CoNi2Ru4 (Fmm2) by r²SCAN -> lattice parameter along the a axis 3.723 Å, b 3.722 Å, lattice parameter c 24.98 Å, D_calc 11.14 g cm⁻³, mean nearest-neighbor separation 2.545 Å, avg. distance from Ru to its 8 NNs 2.600 Å